First-principles data

FNO adsorbed on hydroxylated α-Al2O3(0001), with 15.3 bridging OH per nm², coverage 0.73 per nm², intact by RPBE-D3//r2SCAN+rVV10 (remark: not checked against measurements) => electronic adsorption energy ΔE_ads, exothermic negative -0.56 eV
atomic O adsorbed on Mo/N-terminated β-Mo2N(001) by r2SCAN+rVV10//rev-vdW-DF2 (remark: the same calculation in rev-vdW-DF2 missed its lab check) => formation energy w.r.t. H2O(g) + H2(g) -0.90 eV
aluminum- and yttrium-doped Pca2_1 Hf0.5Zr0.5O2 with the two dopants on 6.25% and 6.25% of the cation sites respectively and 3.12% of the O sites vacant for charge compensation, no applied stress, one SQS realization with cell contents Hf14Zr14Al2Y2O62 by DFT (r2SCAN) (remark: not checked against measurements; uncertain, as one strain is very soft) => isotropic aggregate bulk modulus, (K_V + K_R)/2 198 GPa, G_VRH 80 GPa
a Si dangling bond (backed by three O) with added S near the interface of SiO2 on Si(001), 3.1 Å into the amorphous SiO2 from interface 1 by DFT (r2SCAN) (remark: one site in one model; the site was built around H, so may be tight; a lower structure may be missing; not checked against measurements) => E_bind of S (isolated-atom reference, positive = stable against loss of the atom), same charge -1 with and without the atom 5.55 eV, binding energy referenced to a single S atom in vacuum (p-type limit with E_F at the Si VBM, positive for exothermic binding) 4.25 eV, energy gained on binding a free sulfur atom when the Fermi level lies at silicon mid-gap 4.63 eV, S binding energy with respect to the isolated atom, Fermi energy at the conduction-band edge of Si (positive if binding is favourable) 5.01 eV